With PBEsol, we obtain for umangite (Cu3Se2) a density of states within about 0.2 eV of the Fermi energy of 0.813 states/eV per atom.

With PET-OMat-S (machine-learned potential), we obtain for trigonal PbVNSb in P3m1 a V/N of 21 Å³/atom.

With r2SCAN, we obtain for PtPd in P4/mmm (on the lattice of PtAu) a density of states within about 0.2 eV of the Fermi energy of 2.075 states/eV per atom.

With PBEsol, we obtain for AlV2O4 in Fd-3m (started as Imma) (remark: not the ground state) a density of states within about 0.4 eV of the Fermi energy of 0.613 states/eV per atom, a spin polarisation in the vicinity of the Fermi level of 3.50 % and a maximum atom-resolved spin moment of 0.399 μ_B.

Calculations on hexagonal AlCu in P-6m2 (-1% uniaxial strain parallel to [1-100]) with EAM (force field) yield a ΔE vs. the undeformed cell of 0.528 meV per atom and a uniaxial stress (+ tensile, − compressive) of -1.307 GPa.

With revPBE, we obtain for rutile-type ruthenia a density of states within about 0.2 eV of the Fermi energy of 0.606 states/eV per atom.

Calculations on cubic MoRu2Al in Fm-3m (constrained to the NbRu2Al lattice) with PBE yield an elastic stiffness coefficient c44 of 95.01 GPa, a νH of 0.348, a speed of sound (longitudinal, polycrystalline) of 5.770 km s⁻¹, a polycrystalline transverse sound velocity of 2.783 km s⁻¹ and a Debye temperature ΘD from the average sound velocity of 379.6 K.

With PBE+U, we obtain for LiFeZr2F11 in C2/m a formation energy of -3.7 eV per atom.